Computed values

1. NbCo4Al (space group F-43m): PET-OMat-S (machine-learned potential) lowest q = 0 optical phonon frequency ν_opt (minus sign if imaginary) -34.32 cm⁻¹
2. hexagonal InAgZn (space group P-6m2): AM05 electronic density of states near the Fermi level (within about 0.2 eV) 0.271 states/eV per atom, average band velocity magnitude at E_F 11.70 10⁵ m/s
3. orthorhombic ordered ScNbSn0.5Ge0.5 (space group Imma): TM formation energy per atom -0.6 eV per atom
4. tetragonal Cs2Li4Br5Cl (space group I-42m), external pressure of 1 GPa: HSE06 ΔV/V_0 -4.829 %
5. tetragonal TiRu5Al4 (space group P4/mmm): revTPSS computed bandgap energy 0.0 eV
6. hexagonal KCuS (space group P6_3/mmc): WC volume per atom 21 A^3/atom
7. rhombohedral LaScSbTe (space group R3m): PBEsol ρ_0λ averaged over transport directions 19.83 10⁻¹⁶ Ω m², ab-plane ρ × λ 21.35 10⁻¹⁶ Ω m², bulk resistivity × MFP, c direction 17.36 10⁻¹⁶ Ω m², Poisson's ratio (Voigt–Reuss–Hill average) 0.280, longitudinal sound velocity v_l (polycrystalline) 4.147 km s⁻¹, aggregate shear-wave velocity V_S 2.292 km s⁻¹
8. orthorhombic WAg3 (space group Pmmm): PBEsol Poisson's ratio (Voigt–Reuss–Hill average) 0.359, longitudinal sound velocity v_l (polycrystalline) 4.214 km s⁻¹, aggregate shear-wave velocity V_S 1.974 km s⁻¹, Debye temperature Θ_D from the average sound velocity 261.1 K
9. tetragonal Sr2CdO3 (space group I4/mmm): PBEsol average electronic part of the relative permittivity 4.807, zero-frequency electronic refractive index (directional average) 2.192
10. tetragonal ZrSnO4 (space group I4_1/a): r²SCAN formation energy per atom -2.7 eV per atom
11. Mo3WO12 (space group P1), +3% biaxial strain in the (001) plane: HSE06 computed bandgap energy 2.8 eV
12. rhombohedral Na2ScO6Br (space group R-3): HSE06 computed lowest direct band-gap energy E_dir 3.068 eV
13. double perovskite Ba2YSbO6 (space group Fm-3m): TPSS computed bandgap energy 4.0 eV
14. hexagonal Ti2Al (space group P6_3/mmc): LDA volume per atom 16 A^3/atom
15. CaMgRh2N2 (space group P4/mmm): PBEsol a-axis length 4.744 Å, c-axis lattice parameter 3.758 Å, density ρ 5.856 g cm⁻³, ⟨d_NN⟩ 2.043 Å
16. trigonal Mg2Zn4S3Te3 (space group P3m1): PET-OMAD-S (machine-learned potential) bulk elastic modulus 52 GPa